one-shot HSE06 on r²SCAN+rVV10 orbitals and geometries gives a slab model of the orthorhombic Pca21 ZrO₂ (011) surface (free-standing, 8 cation layers) (polar axis c, with 4 H2O taken up on each face per 38 Å² cell) (remark: not checked against measurements; some molecules are loosely bound and turn easily; sensitive to the arrangement of H; the k-mesh can miss a band edge) an electron affinity (EA) based on the bulk conduction band edge, on the face with positive polarisation charge of 0.99 eV and an electron affinity (EA) based on the bulk conduction band edge, on the face with negative polarisation charge of 1.86 eV. HSE06 on r²SCAN+rVV10 geometries predicts that a free-standing (100) film of 6 cation layers cut from antipolar orthorhombic (Pbca) Hf0.5Zr0.5O2 (indexed on a 10.0 × 5.2 × 5.1 Å cell, Hf and Zr in alternate planes, with 4 H2O taken up on each face per 27 Å² cell) (remark: not checked against measurements; some molecules are loosely bound and turn easily; sensitive to the arrangement of H; the k-mesh can miss a band edge) has an Eea relative to the bulk conduction-band edge (mean of both sides) of 3.17 eV. r²SCAN+rVV10 gives a slab model of the antipolar orthorhombic Pbca HfO₂ (211) surface (free-standing, 4 cation layers) (indexed on a 10.0 × 5.2 × 5.0 Å cell, bare) (remark: not checked against measurements; the k-mesh can miss a band edge) an Eea relative to the bulk conduction-band edge (mean of both sides) of 2.74 eV. one-shot HSE06 on r²SCAN+rVV10 orbitals and geometries predicts that an unsupported (210) thin film of brookite-phase TiO₂ with 4 cation layers (indexed on a 9.2 × 5.4 × 5.1 Å cell, bare) (remark: not checked against measurements; one-shot gaps come out too wide in this compound; the k-mesh can miss a band edge) has an Eea relative to the bulk conduction-band edge (mean of both sides) of 3.98 eV.